Computed values

SrPbGe2O6 (P4/mmm) / MACE-MPA-0 (machine-learned potential) / volume: 11.7 Å³ per atom
alpha-quartz silica (0001), 9.1 Å slab / LDA / ionization energy: 8.63 eV; vs expt.: SiO2 (amorphous): ionisation energy = 9.4 eV
CdHgZn3S5 (11-20) (R3m), 7.8 Å slab / PBEsol / mean distance to the nearest neighbour: 2.329 Å / distance between the film's outermost nuclei: 6.756 Å / shortest distance between two atoms: 2.237 Å
brookite titanium dioxide (010) (Pbca), 4.6 Å slab / PBEsol / ionization energy: 8.10 eV; vs expt.: TiO2 (anatase, I41/amd): ionisation energy = 7.3 eV (valence band maximum relative to vacuum)